the aqueous cleavage of the Zr-N bond of Zr(OH)3-NH2 (a cluster model of the oxidised surface of a nitride of Zr) by water, 3 further explicit waters, in pure water, hydrolysis by r2SCAN-D4/SMD//B3LYP-D4 (remark: this method missed its lab check; includes the metal's uptake of water; the metal may hold too few waters) => Gibbs free energy change from the separated reactants to the product complex at 25 °C -93.7 kJ/mol
aqueous oxidation of the Si-P bond of Si(OH)3-PH2 (a cluster model of phosphorus-doped silicon) by HO2⁻, multistep oxidation in 1 M etchant with 3 extra explicit solvent waters by ωB97M-V/SMD//B3LYP-D4 (remark: this method missed its lab check) => Gibbs free energy change from the separated reactants to the product complex at 25 °C -424.8 kJ/mol